DFT results

DFT-r2SCAN run on TbBO3 (R-3c) (remark: 4f levels left out) finished: calculated VBM–CBM gap = 5.7 eV
DFT-r2SCAN run on CuDySi (0001) (P6_3/mmc) finished: surface formation energy = 1.7 J m-2
DFT-r2SCAN run on RbTaO3 (R3m), (11-20) surface finished: surface formation energy = 0.9 J m-2
r2SCAN+rVV10 run on InScSb2B3N3Te6 (0001) (P3) finished: surface formation energy = 0.1 J m-2
DFT-PBEsol run on BiYCl6 (R3) finished: bulk modulus B = 5 GPa
DFT-r2SCAN run on Ni2ThSi2 (1 0 0) (P4/nmm), no spin finished: WF = 3.9 eV
DFT-r2SCAN run on LiIr3O8 (Cmmm), (100) surface finished: WF = 6.6 eV
DFT-r2SCAN run on ZnH2 (zinc dihydride) (P4_2/mnm), (1 1 1) face (remark: perhaps lowered by a distortion) finished: surface formation energy = 0.3 J m-2
r2SCAN+rVV10 run on PtPdS3 (P-1) finished: heat of formation = -0.3 eV per atom
DFT-PBEsol run on V2BS (P6_3/mmc) finished: modulus of rigidity = 144 GPa, Young modulus = 350 GPa
r2SCAN+rVV10 run on SiTe (P213) finished: heat of formation = 0.3 eV per atom
DFT-r2SCAN run on TiNiB (Cmcm) finished: modulus of rigidity = 143 GPa, Young modulus = 353 GPa